r2SCAN+rVV10 run on orthorhombic MgB4(100)/hexagonal WSe2(0001) finished: ideal work of separation = 0.436 J/m^2, d_min (film–substrate) = 2.96 angstrom
r2SCAN+rVV10 with HSE06 band edges run on trigonal HfS2(0001)/cubic Cs2PtCl6(111) heterointerface finished: valence band offset ΔEv (positive if lower in the substrate) = 0.682 eV, conduction band offset ΔEc (positive if lower in the substrate) = -0.626 eV
r2SCAN+rVV10 run on orthorhombic SrRuO3(010)/tetragonal MgAs4(101) finished: d_min (film–substrate) = 2.01 angstrom, dipole-induced potential shift at the interface = 0.176 eV
r2SCAN+rVV10 with HSE06 band edges run on α-BiTaO4(010)/cubic BeS(110) heterointerface finished: valence band offset ΔEv (positive if lower in the substrate) = 1.05 eV, conduction band offset ΔEc (positive if lower in the substrate) = 1.19 eV
r2SCAN+rVV10 with HSE06 band edges run on cubic YMg(110) contact on monoclinic InGa3N4(010) [wurtzite (11-20)] (remark: this method failed a lab check: a barrier's change between two metals on one substrate) finished: Schottky barrier height for electrons = 0.288 eV, Schottky barrier height for holes = 1.90 eV
r2SCAN+rVV10 run on half-Heusler NdPdBi(110)/cubic Si(100), fit 3 finished: d_min (film–substrate) = 2.30 angstrom, dipole-induced potential shift at the interface = -1.13 eV
r2SCAN+rVV10 run on D03 Fe3Si(100)/tetragonal W2B(001) finished: ideal work of separation = 5.79 J/m^2, d_min (film–substrate) = 2.42 angstrom, contact potential difference (CPD) = -0.828 eV
r2SCAN+rVV10 run on I-42d AgAlTe2(101) on Pm-3m CsHgF3(100), fit 2 finished: ideal work of separation = 1.48 J/m^2, d_min (film–substrate) = 1.66 angstrom, dipole-induced potential shift at the interface = 0.568 eV
r2SCAN+rVV10 with HSE06 band edges run on rutile CoF2(101)/anti-PbCl2-type Cs2S(101) heterointerface finished: valence band offset ΔEv (positive if lower in the substrate) = -2.89 eV, conduction band offset ΔEc (positive if lower in the substrate) = -1.14 eV
r2SCAN+rVV10 with HSE06 band edges run on cubic Y3Al5O12(110)/cubic InAs(110) heterointerface finished: valence band offset ΔEv (positive if lower in the substrate) = -3.12 eV, conduction band offset ΔEc (positive if lower in the substrate) = 2.83 eV
r2SCAN+rVV10 run on GeH on antimonene finished: binding energy Eb = 7.67 meV/Å², interlayer spacing = 2.88 angstrom, interface dipole (ID) = -0.0235 eV
r2SCAN+rVV10 with HSE06 band edges run on Pnma YCuS2(100) on P-3m1 HfSe2(0001) finished: valence band offset ΔEv (positive if lower in the substrate) = -0.181 eV, conduction band offset ΔEc (positive if lower in the substrate) = 1.47 eV